Computed values

1. GeSc3Se2 in Fddd: r2SCAN+rVV10 bulk modulus 86 GPa